Calculated properties

* H2SeO4 (space group P212121): r2SCAN+rVV10 hydrostatic pressure coefficient of the energy gap -15.1 meV/GPa, calculated V(dE_g/dV) 0.30 eV, calculated slope of the minimum direct gap vs. ln(V/V0) 0.15 eV, B 19.7 GPa
* Ca5MgSe6 (space group C2/m): r2SCAN+rVV10 hydrostatic pressure coefficient of the energy gap -44.6 meV/GPa, calculated V(dE_g/dV) 2.48 eV, calculated slope of the minimum direct gap vs. ln(V/V0) 1.05 eV, B 55.6 GPa
* Cs2RbAlAs2 (space group Ibam): r2SCAN+rVV10 hydrostatic pressure coefficient of the energy gap 196 meV/GPa, calculated V(dE_g/dV) -3.39 eV, calculated slope of the minimum direct gap vs. ln(V/V0) -3.39 eV, B 17.3 GPa
* alpha-magnesium orthogermanate: DFT-r2SCAN hydrostatic pressure coefficient of the energy gap 35.6 meV/GPa, calculated V(dE_g/dV) -4.31 eV, calculated slope of the minimum direct gap vs. ln(V/V0) -4.31 eV, B 121 GPa [experiment: bulk modulus 120 GPa (olivine, single crystal, 298 K, adiabatic)]
* BaCr2(SeO3)4 (space group P-1): r2SCAN+U hydrostatic pressure coefficient of the energy gap 17.2 meV/GPa, calculated V(dE_g/dV) -0.89 eV, calculated slope of the minimum direct gap vs. ln(V/V0) -1.59 eV, log-log slope of magnetic moment versus volume 0.07, B 52.1 GPa
* Zn2ZrF8 (space group C2/m): DFT-r2SCAN hydrostatic pressure coefficient of the energy gap 22.3 meV/GPa, calculated V(dE_g/dV) -1.48 eV, calculated slope of the minimum direct gap vs. ln(V/V0) -0.69 eV, B 66.1 GPa
* K4(CO3)2·3H2O (space group C2/c): r2SCAN+rVV10 hydrostatic pressure coefficient of the energy gap 117 meV/GPa, calculated V(dE_g/dV) -4.40 eV, calculated slope of the minimum direct gap vs. ln(V/V0) -4.98 eV, B 37.5 GPa
* LiSn(NH2)3 (space group P2_1/c): r2SCAN+rVV10 hydrostatic pressure coefficient of the energy gap -49.1 meV/GPa, calculated V(dE_g/dV) 0.61 eV, calculated slope of the minimum direct gap vs. ln(V/V0) 1.02 eV, B 12.5 GPa